ordered LiI₀.₅Cl₀.₅ [P4/mmm] by SevenNet-0 (machine-learned potential) (remark: doubtful: the cell and its end members may not have kept one structure) → energy of mixing ΔE_mix (reference states: LiCl and LiI, both in space group Fm3̄m) 71.24 meV per atom